Simulation summary

| crystal | space group | method | remark | result |
|---|---|---|---|---|
| RaRu2As2 | I4/mmm | DFT-r2SCAN | - | formation energy -0.75 eV atom⁻¹ |
| Sr3Au2Zn9 | Immm | DFT-r2SCAN | - | formation energy -0.33 eV atom⁻¹ |
| Sr2Pt5Si3 | Ibam | DFT-r2SCAN | - | formation energy -0.97 eV atom⁻¹ |
| CePt | Cmcm | DFT-r2SCAN | - | L* value 72; CIELAB a* (+ red, − green) 0.00; b* -5; CIELAB chroma C* 5 |
| Cs3YSb2 | Ibam | r²SCAN with spin–orbit coupling | - | spin splitting ΔEVB 0.00 meV; valence-band spin-splitting coefficient α 0.00 eV Å; energy separation of the spin-split conduction bands 0.00 meV; spin-splitting coefficient α for conduction electrons 0.00 eV Å |
| NH4LiBeF4 | Pna21 | DFT-r2SCAN | - | Bader volume averaged over Li sites 2.9 Å3; Bader volume averaged over Be sites 1.3 Å3; Bader volume averaged over N sites 15.3 Å3; Bader volume averaged over H sites 2.5 Å3; Bader volume averaged over F sites 16.1 Å3 |
| Y3NiZn3Ge2 | P-62m | DFT-r2SCAN | - | Ge quadrupolar coupling magnitude 48.4 MHz; frequency of the uppermost Ge NQR line 8.06 MHz |
| Li2Ag4P6O18·2H2O | P-1 | DFT-r2SCAN | - | Pugh ratio (K/G) 3.08; speed of longitudinal sound waves 4.30 km/s; speed of sound (transverse waves) 2.04 km/s; average speed of sound 2.30 km/s; Debye temp. 299 K; minimum lattice thermal conductivity κ_min 0.89 W/m-K |
| KZnScTe3 | Cmcm | r²SCAN+rVV10 | - | formation energy -1.16 eV atom⁻¹ |
| K10SrSi12 | I-43m | DFT-r2SCAN | - | dNN(Si–Si) 2.51 Å; dNN(Sr–Si) 2.99 Å; dNN(K–Si) 3.40 Å |
| quadruple perovskite SrCu3Fe4O12 | Im-3 | DFT-HSE06 | - | theoretical band gap 0.00 eV |
| Zn2MnTe3 | P3m1 | DFT-HSE06 | - | theoretical Eg^dir 2.34 eV; theoretical Eg^SOC 2.21 eV |
| MgTa2Rh3 | P4/mmm | DFT-r2SCAN | - | Ta 5d PDOS per atom integrated over occupied states 3.8; centre of gravity of the occupied Ta 5d states with respect to the Fermi energy -3.05 eV; Rh 4d PDOS per atom integrated over occupied states 8.4; centre of gravity of the occupied Rh 4d states with respect to the Fermi energy -3.16 eV |
| C16H36I8N4O4Pb3 | P-1 | r²SCAN shifted to the HSE06 gap with spin–orbit coupling | - | long-wavelength index of refraction 1.99; optical dielectric constant 3.95; real part of the complex refractive index at 589 nm 2.11; optical birefringence (λ → ∞) 0.162; optical birefringence at 589 nm 0.220; Abbe no. 8.7 |
| C12H10CdN6O3 | P-1 | r²SCAN+rVV10 | - | N 2p PDOS per atom integrated over occupied states 3.5; barycentre of the filled part of the N 2p band referenced to the valence band edge Ev -3.76 eV; H 1s PDOS per atom integrated over occupied states 0.6; barycentre of the filled part of the H 1s band referenced to the valence band edge Ev -5.65 eV |
| CaZnBi | C2/m | r²SCAN+rVV10 | - | real part of the dielectric function at 633 nm 17; imaginary part of the dielectric function at 633 nm 18 |
| Tl2Ag2ThS4 | C2/m | r²SCAN+rVV10 | - | Bader volume averaged over Tl sites 29.6 Å3; Bader volume averaged over Ag sites 18.4 Å3; Bader volume averaged over Th sites 20.4 Å3; Bader volume averaged over S sites 26.5 Å3 |
| Ti2Ni4Zn3 | C2/m | DFT-r2SCAN | - | Ti 3d PDOS per atom integrated over occupied states 3.1; centre of gravity of the occupied Ti 3d states with respect to the Fermi energy -2.54 eV; Ni 3d PDOS per atom integrated over occupied states 8.9; centre of gravity of the occupied Ni 3d states with respect to the Fermi energy -2.44 eV; Zn 3d PDOS per atom integrated over occupied states 9.9; centre of gravity of the occupied Zn 3d states with respect to the Fermi energy -7.78 eV |
| TaRu2Te6 | C2/m | r²SCAN+rVV10 | - | average net Bader charge per Ru atom -0.12 e; average net Bader charge per Ta atom 1.31 e; average net Bader charge per Te atom -0.18 e |
| trigonal lithium potassium sulphate | - | DFT-r2SCAN | - | dNN(S–O) 1.48 Å; dNN(Li–O) 1.90 Å; dNN(K–O) 2.84 Å |
| FePt2Au | R-3m | DFT-r2SCAN | - | Fermi-level DOS projected onto Fe 3d orbitals (per eV per Fe atom) 0.82; Fermi-level DOS projected onto Pt 5d orbitals (per eV per Pt atom) 0.46; Fermi-level DOS projected onto Au 5d orbitals (per eV per Au atom) 0.088 |
| Hf4ZnC2Bi | P-6m2 | DFT-r2SCAN | metallic, and in good metals electrons carry most of the heat | Pugh ratio (K/G) 1.77; speed of longitudinal sound waves 4.35 km/s; speed of sound (transverse waves) 2.47 km/s; average speed of sound 2.75 km/s; Debye temp. 317 K; minimum lattice thermal conductivity κ_min 0.78 W/m-K |
| Zr5GaBi3 | P63/mcm | DFT-r2SCAN | - | average interband dielectric loss factor ε″ over the 800–2500 nm band 43 |
| La2HfZrPt2 | Ibam | DFT-r2SCAN | - | DOS at EF 0.78 per eV per atom |
| La2Pt3Ge | Fmmm | DFT-r2SCAN | - | ρλ along the worst axis 48.6 ×10⁻¹⁶ Ω m² |
| ZrFeBC | P4/nmm | DFT-r2SCAN | - | reflectance at 450 nm 48 %; reflectance at 550 nm 56 %; reflectance at 633 nm 56 %; reflectance at 650 nm 56 % |
| CaCuSi2 | P21/m | DFT-r2SCAN | - | real part of the dielectric function at 633 nm 7.1; imaginary part of the dielectric function at 633 nm 15 |
| Ba3SiI2 | Fddd | r²SCAN+rVV10 | - | average net Bader charge per Ba atom 1.29 e; average net Bader charge per Si atom -2.16 e; average net Bader charge per I atom -0.85 e |
| Pb2(C2O4)Br2 | C2/m | r²SCAN+rVV10 | - | dNN(C–O) 1.26 Å; dNN(Pb–O) 2.51 Å; dNN(Pb–Br) 3.11 Å |
| Heusler Ni2MnSb | - | DFT-r2SCAN | - | ratio of absorption cross-section to particle volume for a small sphere suspended in water at wavelengths of 400 to 700 nm 13 μm²/μm³; ratio of absorption cross-section to particle volume for a small sphere suspended in water at wavelengths of 700 to 1350 nm 9.2 μm²/μm³ |
| Pr2SbO5F | P21/c | DFT-r2SCAN | - | average net Bader charge per Pr atom 2.29 e; average net Bader charge per Sb atom 3.03 e; average net Bader charge per O atom -1.36 e; average net Bader charge per F atom -0.84 e |
| Hg2AsCl2 | C2/m | r²SCAN+rVV10 | - | hole effective mass along the c axis 0.99 m₀; hole eff. mass (b direction) 1.1 m₀; hole effective mass perpendicular to the bc plane 4.1 m₀ |